{"compound": "B(NMe2)3 adsorbed on α-cristobalite SiO2(101) with 4.9 single silanols per nm²", "system": "non-dissociative adsorption, θ = 0.61 nm⁻²", "method": "r²SCAN+rVV10", "shortest hydrogen bond (O-H···N, from the surface's H to the acceptor) [Å]": 1.88, "largest change in B-N bond length on adsorption [Å]": 0.018, "largest change in C-N bond length on adsorption [Å]": 0.014}
{"compound": "CO₂ adsorbate on 4H-SiC(0001) with a complete Si–OH termination layer", "system": "non-dissociative adsorption, θ = 1.02 nm⁻²", "method": "r²SCAN+rVV10", "remark": "an idealized termination", "shortest hydrogen bond (O-H···O, from the surface's H to the acceptor) [Å]": 2.21, "largest change in C-O bond length on adsorption [Å]": 0.002}
{"compound": "aniline adsorbed on fluorinated anatase TiO2(101), with 5.2 terminal F and 5.2 bridging F per nm²", "system": "coverage 0.86 per nm², intact", "method": "r²SCAN+rVV10", "remark": "the gap nearly closes, so it's sensitive to the cell and method", "shortest hydrogen bond (N-H···F, from the adsorbate's H to the acceptor) [Å]": 1.97, "largest change in C-N bond length on adsorption [Å]": -0.048, "largest change in C-C bond length on adsorption [Å]": 0.019}
{"compound": "NO adsorbed on amorphous Si₃N₄ with 4.3 NH₂ and 4.3 NH per nm²", "system": "non-dissociative adsorption, θ = 0.86 nm⁻²", "method": "r²SCAN+rVV10", "remark": "one small patch, and a learned potential made the glass; the surface is metastable, as it has a lower form", "shortest hydrogen bond (N-H···O, from the surface's H to the acceptor) [Å]": 2.28, "largest change in N-O bond length on adsorption [Å]": 0.015}
{"compound": "H2S adsorbed on Si0.5Ge0.5(100), with OH on each dimer's Si and H on its Ge, on alternate sides of the row", "system": "coverage 0.82 per nm², intact", "method": "r²SCAN+rVV10", "remark": "one random arrangement of the alloy", "shortest hydrogen bond (S-H···O, from the adsorbate's H to the acceptor) [Å]": 2.06, "largest change in S-H bond length on adsorption [Å]": 0.010}
{"compound": "Hf(MeCp)2Me(OMe) adsorbed on TiN(111), with a full layer of O in the places of the next N, and H on one O in three", "system": "coverage 0.62 per nm², intact", "method": "r²SCAN+rVV10", "remark": "an idealized termination", "shortest hydrogen bond (O-H···O, from the surface's H to the acceptor) [Å]": 1.66, "largest change in Hf-O bond length on adsorption [Å]": 0.081, "largest change in Hf-C bond length on adsorption [Å]": -0.047, "largest change in C-O bond length on adsorption [Å]": 0.036}
{"compound": "H₂S on the fluorinated rutile SnO₂(110) surface carrying 4.7 terminal and 4.7 bridging F atoms per nm²", "system": "non-dissociative adsorption, θ = 0.78 nm⁻²", "method": "r²SCAN+rVV10", "shortest hydrogen bond (S-H···F, from the adsorbate's H to the acceptor) [Å]": 2.15, "largest change in S-H bond length on adsorption [Å]": 0.006}
{"compound": "EtI adsorbed on amorphous Si2N2O with 1.7 NH2, 3.4 OH and 3.4 NH per nm²", "system": "non-dissociative adsorption, θ = 0.85 nm⁻²", "method": "r²SCAN+rVV10", "remark": "one small patch, and a learned potential made the glass; the surface is metastable, as it has a lower form", "shortest hydrogen bond (N-H···I, from the surface's H to the acceptor) [Å]": 2.79, "largest change in I-C bond length on adsorption [Å]": 0.012, "largest change in C-H bond length on adsorption [Å]": 0.002, "largest change in C-C bond length on adsorption [Å]": 0.001}
{"compound": "ethylenediamine adsorbed on hydroxylated α-Al2O3(0001), with 15.3 bridging OH per nm²", "system": "non-dissociative adsorption, θ = 0.73 nm⁻²", "method": "r²SCAN+rVV10", "shortest hydrogen bond (O-H···N, from the surface's H to the acceptor) [Å]": 1.90}
{"compound": "1,2,4-triazole adsorbed on Si(100)-(2×1), with one OH and one H on each dimer, and every OH on the same side of the row", "system": "non-dissociative adsorption, θ = 0.85 nm⁻²", "method": "r²SCAN+rVV10", "shortest hydrogen bond (O-H···N, from the surface's H to the acceptor) [Å]": 1.69, "largest change in N-H bond length on adsorption [Å]": 0.021, "largest change in C-N bond length on adsorption [Å]": -0.009, "largest change in N-N bond length on adsorption [Å]": -0.002}